Simulation summary

We ran HSE06 on CuAg3P4Se4 [Pm] (remark: doubtful: it includes the strain energy of another functional's geometry) and found that its heat of formation is -0.12 eV/atom. We ran HSE06 on Ti₃Pd₃Ge₂Si (101̄0) [P6̄2m] (22.6 Å thick) and found that its calculated electronic band gap is 0.00 eV. We ran r2SCAN on Ir₂Co₅ [C2/m] and found that its DOS within ~0.2 eV of EF is 0.797 states/eV per atom, its spin polarization near EF is -63.50 % and its maximum spin magnetic moment on a single atom is 2.040 μB. When Bi₂Se₂Te (1 0 0) [Immm] (10.6 Å thick) is calculated with rev-vdW-DF2, the IP is 5.21 eV. When a neutral P-on-Ir antisite in IrPTe [P213] (24-atom cell, from the pure elements) is calculated with LAK (remark: doubtful: it includes the strain energy of another functional's geometry), the formation energy E_f is 4.12 eV. We ran r2SCAN+SOC on Sr₂Au₃Al₆ (101̄0) [P6̄2m] (20.6 Å thick) and found that its DOS within ~0.2 eV of EF is 0.440 states/eV per atom. When the (110) surface of HfNb2CN2 [I4mm] (4.4 Å film) is calculated with r2SCAN (remark: doubtful), the work function Φ is 2.65 eV. When ScCu₃Ag₂ [R3m] is calculated with r2SCAN, the average volume per atom is 15.1 A^3/atom. We ran r2SCAN+D3(BJ) on a two-dimensional crystal of NbMoSe₃Te [Pmn2₁] (2L) and found that its mean nearest-neighbour distance is 2.584 Å, its vertical distance between the top and bottom atoms is 10.18 Å and its avg. interlayer spacing is 6.622 Å. We ran r2SCAN+SOC on Pt₄Au [I4/m] and found that its DOS within ~0.2 eV of EF is 1.188 states/eV per atom. When CaZnIn₄ (1 1 0) [Cmcm] (8.6 Å thick) is calculated with r2SCAN, the mean nearest-neighbour distance is 2.899 Å, the film thickness (nucleus to nucleus) is 7.930 Å and the smallest interatomic separation is 2.750 Å. We ran r2SCAN on CsTlF₂ (0 0 1) [C2/m] (10.8 Å thick) and found that its IP is 5.77 eV. We ran rev-vdW-DF2 on Mg₂Sc₂Ag₃ (101̄1) [R3̄m] (8.1 Å thick) and found that its DOS within ~0.2 eV of EF is 0.844 states/eV per atom. We ran optB88-vdW on V substituting for Nb in 1T-NbSe2 [P-3m1] (1 in 9) and found that its DOS within ~0.4 eV of EF is 0.524 states/eV per atom, its spin polarization near EF is -0.91 % and its maximum spin magnetic moment on a single atom is 1.428 μB. We ran PBEsol on Co₂Pt₂Ni₃ (1 0 1) [I4/mmm] (7.8 Å thick) and found that its magnetization M is 0.88 μ_B/atom. We ran PBEsol on Fe2Ni9As [P4/mmm] and found that its DOS within ~0.4 eV of EF is 0.886 states/eV per atom, its spin polarization near EF is -45.55 % and its maximum spin magnetic moment on a single atom is 2.910 μB. When SrRhGa (1 0 1) [P4/nmm] (7.5 Å thick) is calculated with r2SCAN, the work function Φ is 3.57 eV. When K₄NaLiB₂P₄ [Cm] is calculated with r2SCAN, the Voigt–Reuss–Hill shear modulus is 10.82 GPa, the polycrystalline Young's modulus (Hill) is 28.06 GPa, the excess enthalpy over a mechanical mixture of C2/m K₂NaBP₂ and C2/m K₂LiBP₂ is 4.235 meV/atom, the Poisson's ratio from the Hill-averaged bulk and shear moduli is 0.297, the polycrystalline P-wave velocity is 4.585 km s⁻¹ and the polycrystalline transverse sound velocity is 2.465 km s⁻¹. When B2 PtAl [Pm3̄m] is calculated with EAM (force field), the elastic stiffness c11 is 46.72 GPa, the elastic stiffness c12 is 122.7 GPa and the elastic stiffness c44 is 33.99 GPa. When Hf₄Se₅S₃ [Pm] is calculated with PET-OMat-S+D3(BJ) (machine-learned potential), the heat of formation is -1.47 eV/atom. We ran LDA on SnGeSeTe (0 1 0) [Cc] (12.6 Å thick) and found that its IP is 4.84 eV. When the (110) surface of Pd8Au2Te [C2/m] (3.9 Å film) is calculated with r2SCAN+SOC (remark: doubtful: it includes the strain energy of another functional's geometry), the specific surface energy is 1.51 J/m2. We ran HSE06 on manganese gallate (0 1 0) [C2/m] (7.5 Å thick) (remark: not the ground state) and found that its mean nearest-neighbour distance is 1.873 Å, its film thickness (nucleus to nucleus) is 6.303 Å and its smallest interatomic separation is 1.767 Å. We ran HISS on a (010)-oriented slab of PtCoGe (film thickness ~9 Å, plane indexed on the ordered lattice, Ni replacing the outermost Co atoms) (remark: doubtful) and found that its work function Φ is 5.01 eV. When neutral V_P (site 3 of 6) in Ga₂AlP₃ [Cm] (36 atoms per supercell, pure elements as reference) is calculated with r2SCAN, the formation energy E_f is 4.04 eV. We ran BEEF-vdW on Li_Hf in c-hafnium(IV) nitride (1 out of 12) (remark: doubtful) and found that its total spin magnetic moment of the cell is 0.255 μB and its maximum spin magnetic moment on a single atom is 0.038 μB. We ran HSE06 on Cu₄Hg₂Si₂Te₇S [P1] and found that its average volume per atom is 27.2 A^3/atom. When RbKSrCr₂O₈ [R3m] is calculated with HSE06 (remark: doubtful), the orientationally averaged effective hole mass (harmonic average) is 2.858 m₀. When Pt₂CuZn (112̄0) [R3̄m] (4.1 Å thick) is calculated with r2SCAN, the DOS within ~0.2 eV of EF is 0.877 states/eV per atom. When gold (0001) (9.8 Å thick) is calculated with r2SCAN, the DOS within ~0.2 eV of EF is 0.292 states/eV per atom. We ran PBEsol on Nb₃MoRu₂ [Cmmm] and found that its average volume per atom is 15.7 A^3/atom. When neutral Ni_Ag (site 1 of 2) in PtNi₂Ag₃O₆ [C2/m] (36 atoms per supercell, pure elements as reference) is calculated with PBEsol (remark: doubtful), the formation energy E_f is 0.06 eV.